Experiment gives PbS (Fm-3m) a formation enthalpy of -100 kJ/mol (298 K). According to r2SCAN+rVV10, PbS (C2/c) has an energy of formation of -0.63 eV per atom.
According to r²SCAN, HfBa2Se4 (P42/ncm) has a net moment of 0.00 μB per atom.